Computed values

Q: What does HSE06 give for InAlBi2 (R3m)?
A: The cell volume per atom is 35 Å³ per atom.

Q: What does PET-OMat-S (machine-learned potential) give for SrMgNI (P-6m2)?
A: The lowest optical phonon frequency at Γ (imaginary shown as negative) is 40.61 cm⁻¹.

Task: estimate the WC result for TaGa2Al (I-4m2).
Answer: DOS within ~0.2 eV of E_F 0.159 states/eV per atom and average v_F 3.840 10⁵ m/s

Task: estimate the r2SCAN result for Ti2NiB2 (P4/mbm).
Answer: phonon-limited basal-plane resistivity at 300 K 62.50 μΩ·cm, c-axis resistivity due to electron-phonon scattering at 300 K 33.32 μΩ·cm, electron-phonon mass enhancement parameter λ 0.349 and conduction-electron mean free path at 300 K 4.071 nm

Q: What does rSCAN give for SiSeO (I212121) (remark: doubtful: it includes the strain energy of another functional's geometry)?
A: The enthalpy of formation is -1.6 eV per atom.

Task: estimate the vdW-DF3-opt1 result for WRu2Ge (P4/mmm).
Answer: calculated band-gap energy 0.0 eV

Q: What does HSE06 give for BeHg3S4 (P-43m) (remark: doubtful: it includes the strain energy of another functional's geometry)?
A: The enthalpy of formation is -0.4 eV per atom.

Q: What does SevenNet-l3i5 (machine-learned potential) give for Nb2SiSb3 (P-4m2)?
A: The enthalpy of formation is -0.3 eV per atom.

Task: estimate the SevenNet-0 (machine-learned potential) result for TiNb2Sn (Ama2).
Answer: Hill shear modulus 44.35 GPa, VRH-averaged elastic modulus E 121.3 GPa, ν_VRH 0.367, polycrystalline longitudinal sound velocity 5.189 km s⁻¹, polycrystalline transverse sound velocity 2.377 km s⁻¹ and θ_D from elastic constants 300.8 K

Q: What does r2SCAN give for SrPbTi2SnO8 (Cm) (on the lattice of SrCaTi2SnO8)?
A: The lowest optical phonon frequency at Γ (imaginary shown as negative) is 59.83 cm⁻¹.

Q: What does HSE06 give for MgPt2In (I4/mmm) (+3% biaxial strain in the (001) plane)?
A: The cell volume per atom is 17 Å³ per atom.

Q: What does AM05 give for BaPdGa3 (I4mm)?
A: The calculated band-gap energy is 0.0 eV.

Task: estimate the PET-OMAD-S+D3(BJ) (machine-learned potential) result for MgHg2Zn3Te6 (P3m1) (remark: without LO-TO splitting).
Answer: top zone-centre optical mode 286 cm⁻¹

Q: What does PET-OMat-S (machine-learned potential) give for Hg8S3SeTe4 (P3m1)?
A: The bulk elastic modulus is 39 GPa.

Task: estimate the PBEsol result for Rb5NaC2O6F2 (Pm).
Answer: effective mass of electrons 0.57 m0

Task: estimate the HSE06 result for TiHfSb (I4mm).
Answer: cell volume per atom 20 Å³ per atom